DFT results

Formula; Case; Functional; Remark; ⁷¹Ga QCC (C_Q) [MHz]
amorphous oxide with a metal composition of In:Ga:Zn = 1:4:1; "Ga atom (bonded to 5 O; 3.14 Å from the defect) at an O vacancy holding one H (charge -1; as H on metal; the missing O was bonded to 2 Ga and 1 Zn; nearest metals Ga at 1.3 Å, Ga at 1.7 Å, Zn at 2.1 Å, Ga at 3.0 Å and Ga at 3.5 Å)"; HSE06 on r2SCAN geometries; "such values missed their lab check; a learned potential made the glass; metals trap two of the electrons, and in HSE06 such forms are almost never as stable as charge +1"; 14.7
glassy Ga2O3; "Ga atom (bonded to 4 O and 1 H; to 4 O without the defect; 1.78 Å from the defect) at an O vacancy holding one H (charge +1; as H on metal; the missing O was bonded to 3 Ga; nearest metals Ga at 1.8 Å, Ga at 2.2 Å, Ga at 2.3 Å, Ga at 3.1 Å and Ga at 3.6 Å)"; LAK on r2SCAN geometries; "such values missed their lab check; a learned potential made the glass"; -26.7